ordered Al₀.₇₅Ga₀.₂₅P in P4̄3m, cubic / GFN1-xTB (tight binding) / volume per atom 21.6 Å3/atom
rhodium dioxide in P4₂/mnm, tetragonal, neutral interstitial H (Hᵢ), 24-atom host supercell / DFT-r2SCAN / maximum host-atom displacement 0.296 Å